Calculated properties

[scalar-relativistic ωB97M-V] rubidium–hafnium neutral-atom pair in isolation, lowest state found, referenced to the free atoms (remark: not checked against measurements; lacks spin-orbit coupling, which matters here): interaction potential at an internuclear distance of 1.8 Å = 10.81 eV, interaction potential at an internuclear distance of 2 Å = 5.392 eV, interaction potential at an internuclear distance of 2.2 Å = 2.769 eV, interaction potential at an internuclear distance of 2.4 Å = 1.460 eV, interaction potential at an internuclear distance of 2.6 Å = 0.758 eV, interaction potential at an internuclear distance of 2.8 Å = 0.364 eV
[DFT-r2SCAN] added hydrogen atom in amorphous Mo2C, saddle point that sets the percolation threshold energy in one cell, nearby Mo at 1.78, 1.87 and 1.89 Å (remark: a learned potential made the glass): imaginary vibrational frequency of H in the fixed host (lowest of three modes) = 778 cm⁻¹, frozen-host H vibrational frequency ν2 (second of three in ascending order) = 1349 cm⁻¹, H vibrational frequency (frozen host, highest of three modes) = 1689 cm⁻¹